Calculated properties

Formula, Space group, Case, Theory, Result
NiAl, Pm-3m, "free-standing 0.74 nm thick (111) film, 9 atomic layers, both faces Al-terminated, with 7.1 H atoms/nm² adsorbed in an ordered layer on the top face", r²SCAN, height of H above the film's highest atom 0.81 Å; shortest distance from adsorbed H to Ni 1.56 Å; shortest distance from adsorbed H to Al 1.87 Å
NiSi, Pnma, "free-standing 0.67 nm thick (010) film, 4 atomic layers, with 3.5 H atoms/nm² adsorbed in an ordered layer on the top face", r²SCAN, height of H above the film's highest atom 1.35 Å; shortest distance from adsorbed H to Si 1.50 Å